Q: What does rVV10 give for C₁₀F₈ (space group #14) (+0.8% uniaxial strain along [010])?
A: The lattice constant a is 9.106 Å, the lattice constant b is 6.099 Å, the lattice constant c is 8.674 Å, the density is 2.093 g/cm³, the mean distance to the nearest neighbour is 1.358 Å and the shortest distance from C to its first shell of neighbours is 1.344 Å.